According to GGA-PBEsol, HfZrTiO6 [I4mm] has a cell volume per atom of 10.2 Å³ per atom.

According to r2SCAN meta-GGA, Ba₉Ge₄O [I4/m] (+1.5% [001] uniaxial strain) has a cell volume per atom of 36.4 Å³ per atom.

According to CHGNet 0.3.0 (machine-learned potential), Pt₈Cu₃AgGa₄ [Immm] (under 10 GPa pressure) has a cell volume per atom of 14.0 Å³ per atom.

At the HSE06+D3 level, AuGaSe₂ [Ibam] shows a cell volume per atom of 23.5 Å³ per atom.